Calculated properties

Within DFT-r2SCAN, Ag2(PF6)F2 (space group P-3m1) is found to have a mean atoms-in-molecules (AIM) charge on Ag of 1.10 e, a mean atoms-in-molecules (AIM) charge on P of 4.00 e and a mean atoms-in-molecules (AIM) charge on F of -0.78 e.
Within r2SCAN + SOC, CsGeVI6 (space group C2) is found to have a magnetic anisotropy constant K of 0.82 MJ/m³, a magnetocrystalline anisotropy energy of 2.1 meV per magnetic atom and a spin magnetisation of 0.06 T.
ScCrPd14 (space group P4/mmm) was studied in DFT-r2SCAN, where its Bader volume averaged over Sc sites equals 9.5 Å3, its Bader volume averaged over Cr sites equals 10.7 Å3 and its Bader volume averaged over Pd sites equals 15.8 Å3.
SrCa3Zn8 (space group P3m1) was studied in DFT-r2SCAN, where its bare conduction-electron plasma energy Ep equals 4.23 eV, its lowest principal unscreened plasma frequency equals 3.54 eV, its lowest plasmon energy equals 11.26 eV, its −ε′/ε″ (633 nm) equals 0.62, its solar absorptance of an opaque sample equals 31 % and its fraction of daylight transmitted by a 10-nm-thick film equals 24 %.
MgPt5Te (space group P4/mmm) was studied in DFT-r2SCAN (remark: metallic, and in good metals electrons carry most of the heat), where its bulk modulus divided by modulus of rigidity equals 2.81, its P-wave velocity VP equals 4.14 km/s, its transverse sound velocity equals 2.03 km/s, its mean sound speed equals 2.28 km/s, its Debye temp. equals 264 K and its amorphous limit of the lattice thermal conductivity equals 0.69 W/(m·K).
Within DFT-r2SCAN, HoCo5P3 (space group Pnma) is found to have a Ho 5d partial density of states at the Fermi level per eV per Ho atom of 0.19, a Co 3d partial density of states at the Fermi level per eV per Co atom of 0.29 and a P 3p partial density of states at the Fermi level per eV per P atom of 0.081.
Within DFT-r2SCAN, Sr3Si4 (space group Immm) is found to have a bulk resistivity times mean free path along the axis where the product is largest of 42.1 ×10⁻¹⁶ Ω m².
WNi6Au (space group P4/mmm) was studied in DFT-r2SCAN, where its mean atoms-in-molecules (AIM) charge on W equals 0.89 e, its mean atoms-in-molecules (AIM) charge on Ni equals -0.05 e and its mean atoms-in-molecules (AIM) charge on Au equals -0.57 e.
Hf3In5 (space group Cmmm) was studied in DFT-r2SCAN, where its density of states at the Fermi energy equals 0.44 per eV per atom.
Within r2SCAN+U, Sr3CrV2O9 (space group P-3m1) is found to have an ε2 at 3 eV excluding the intraband (Drude) term of 4.6 and an ε2 at 5 eV excluding the intraband (Drude) term of 3.5.
Within DFT-r2SCAN, Ca5Ag2Au (space group I4/mcm) is found to have an elastic stiffness constant C11 of 54.9 GPa, an elastic stiffness constant C12 of 26.3 GPa, an elastic stiffness constant C13 of 29.7 GPa, an elastic stiffness constant C33 of 41.5 GPa, an elastic stiffness constant C44 of 15.9 GPa and an elastic stiffness constant C66 of 13.8 GPa.
Within DFT-r2SCAN, TaNi12Ge3 (space group P4/mmm) is found to have a shear modulus μ of 101 GPa, an elastic modulus of 264 GPa, a Poisson's ratio (μ) of 0.30, a ρ_calc of 10.2 g/cc, a bulk modulus (K) of 220 GPa and a universal anisotropy index (5G_V/GR + KV/KR − 6) of 0.27.
Fe4Ir2InSi (space group P-4m2) was studied in DFT-r2SCAN, where its ε2 at 3 eV excluding the intraband (Drude) term equals 14 and its ε2 at 5 eV excluding the intraband (Drude) term equals 8.7.
LaCo3Ni2 (space group P6/mmm) was studied in DFT-r2SCAN, where its magnitude of CQ(Co) equals 24.0 MHz, its highest pure quadrupole resonance frequency of cobalt equals 4.98 MHz, its EFG tensor eigenvalue Vzz for Ni equals -2.00 ×10²¹ V/m², its EFG asymmetry parameter η at the Ni site equals 0.00, its magnitude of CQ(Ni) equals 7.83 MHz and its highest pure quadrupole resonance frequency of nickel equals 3.92 MHz.
CaZrGeO5 (space group P-1) was studied in DFT-r2SCAN, where its closest Ge–O contact distance equals 1.74 Å, its closest Zr–O contact distance equals 2.02 Å and its closest Ca–O contact distance equals 2.27 Å.
YAgAu3 (space group P21/m) was studied in DFT-r2SCAN, where its energy width ΔE of the hyperbolic window equals 0.00 eV and its average interband contribution to Im(ε) in the 800–2500 nm range equals 40.
Within DFT-r2SCAN, nickelphosphide (trinickel phosphide) is found to have an elastic stiffness constant C11 of 285 GPa, an elastic stiffness constant C12 of 194 GPa, an elastic stiffness constant C13 of 184 GPa, an elastic stiffness constant C33 of 299 GPa, an elastic stiffness constant C44 of 69.1 GPa and an elastic stiffness constant C66 of 80.6 GPa.
Within r2SCAN+rVV10, La2HgI6 (space group P-31m) is found to have an energy above hull (E_hull) of 137 meV/atom, a cohesive energy (E_coh) of 3.43 eV per atom, a ρ_calc of 4.68 g/cc and a formation enthalpy with spin-orbit coupling of -1.416 eV per atom.
KCdZn2(BO3)2F (space group P-31c) was studied in DFT-r2SCAN, where its incompressibility equals 90 GPa.
CuAgSb (space group I4/mmm) was studied in DFT-r2SCAN, where its C_abs/V of a small sphere in water (400–700 nm) equals 18 μm²/μm³ and its C_abs/V of a small sphere in water (700–1350 nm) equals 5.6 μm²/μm³.
Within DFT-r2SCAN, Sc3Au4Zn (space group P4/mmm) is found to have a total DOS at the Fermi energy calculated with SOC of 0.47 per eV per atom.
Within r2SCAN+rVV10, C2H6BaN4O5 (space group P21/c) is found to have a dE_g/dP of -14.7 meV/GPa, a calculated derivative of the band gap with respect to ln V of 0.44 eV, a calculated volume deformation potential of the minimum direct band gap of 0.38 eV and a bulk modulus (K) of 30.2 GPa.
Within DFT-r2SCAN, CaAl5 (space group P6/mmm) is found to have a R(450 nm) of 75 %, a R(550 nm) of 72 %, a R(633 nm) of 71 % and a R(650 nm) of 72 %.
PbZr(PO4)2 (space group C2/m) was studied in DFT-r2SCAN, where its EFG tensor eigenvalue Vzz for P equals -3.15 ×10²¹ V/m² and its EFG asymmetry parameter η at the P site equals 0.00.
Sr2Zn12Al5 (space group R-3m) was studied in DFT-r2SCAN, where its perceptual lightness L* equals 89, its redness (a*) equals -1, its CIE 1976 b* coordinate equals 0.00 and its metric chroma C*ab equals 1.
Cu5Zn (space group Cmmm) was studied in DFT-r2SCAN, where its Cu–Cu nearest-neighbor distance equals 2.52 Å and its closest Cu–Zn contact distance equals 2.55 Å.
Within DFT-r2SCAN, Na2SrSn3O8 (space group R3m) is found to have a m* of holes parallel to the (001) plane of 6.9 m_0.
Within r2SCAN+rVV10, gold difluoride (space group Immm) is found to have a dE_g/dP of 3.7 meV/GPa, a calculated derivative of the band gap with respect to ln V of -0.12 eV, a calculated volume deformation potential of the minimum direct band gap of -0.08 eV, a d ln μ/d ln V of the magnetic moment μ of -0.19 and a bulk modulus (K) of 31.2 GPa.
Within DFT-r2SCAN, TiMn6Ge6 (space group P6/mmm) is found to have an ε2 at 0.5 eV excluding the intraband (Drude) term of 49, an ε2 at 0.75 eV excluding the intraband (Drude) term of 44, an ε2 at 1 eV excluding the intraband (Drude) term of 33, an ε2 at 1.25 eV excluding the intraband (Drude) term of 27, an ε2 at 1.5 eV excluding the intraband (Drude) term of 23 and an ε2 at 2 eV excluding the intraband (Drude) term of 27.
(C8H14N2)Cl2 (space group P-1) was studied in r2SCAN+rVV10, where its elastic stiffness constant C24 equals 1.1 GPa, its elastic stiffness constant C25 equals -0.5 GPa, its elastic stiffness constant C26 equals -3.0 GPa, its elastic stiffness constant C34 equals 5.6 GPa, its elastic stiffness constant C35 equals -9.6 GPa and its elastic stiffness constant C36 equals -0.7 GPa.
Within DFT-r2SCAN, Y2Cu3AgGe4 (space group P-4m2) is found to have an ε2 at 3 eV excluding the intraband (Drude) term of 15 and an ε2 at 5 eV excluding the intraband (Drude) term of 8.8.
Within DFT-r2SCAN, IrZn (space group C2/m) is found to have an average interband contribution to Im(ε) in the 800–2500 nm range of 29.